First-principles data

crystal & system & functional & remark & result \\
\hline
Ru(0001)-(2×2)-O (0.25 ML, hcp sites) & MoO2Cl2 adsorbed on a full inhibitor layer of (dimethylamino)trimethylsilane (bound by SiMe3(NMe2) → SiC3H9* + C2H6N*; 1.1 per nm²), 1.76 nm² cell & transition-state theory on rev-vdW-DF2//r2SCAN+rVV10 & not checked against measurements; its electronic state is in doubt; the inhibitors move aside, over an unknown barrier; with estimated vibrations & Arrhenius E$_{a}$ for molecular desorption at 400 °C 1.13 eV; log10 of the rate coefficient for molecular desorption in s⁻¹ at 250 °C 6.2; log10 of the rate coefficient for molecular desorption in s⁻¹ at 400 °C 8.7; log10 of the rate coefficient for molecular desorption in s⁻¹ at 550 °C 10.2 \\
clean TiN(100) surface & Mo(CO)6 adsorbed on a full inhibitor layer of octylphosphonic acid (bound by OctPO3H2 → PC8H18O3* + ½ H2; 5.0 per nm²), less one molecule per cell,, 1.78 nm² cell & transition-state theory on r2SCAN+rVV10 & not checked against measurements; with estimated vibrations & Arrhenius E$_{a}$ for molecular desorption at 250 °C 0.48 eV; log₁₀ of the Arrhenius prefactor for desorption of the intact molecule, in s⁻¹, at 250 °C 16.4; log10 of the rate coefficient for molecular desorption in s⁻¹ at 150 °C 10.7; log10 of the rate coefficient for molecular desorption in s⁻¹ at 250 °C 11.8; log10 of the rate coefficient for molecular desorption in s⁻¹ at 350 °C 12.5 \\